Calculated properties

crystal & symmetry & system & functional & remark & per-atom excess energy E_exc vs. bulk (0 K) [eV per atom] & (E − E_bulk)/A at 0 K (A the nominal surface area) [J/m²] \\
\hline
metallic rhodium (Rh) & Fm-3m & isolated [110] nanowire with a diameter of 0.81 nm, made, 10 atoms in one repeat length & PBEsol on rescaled r2SCAN geometries & not checked against measurements & 1.227 & 2.92 \\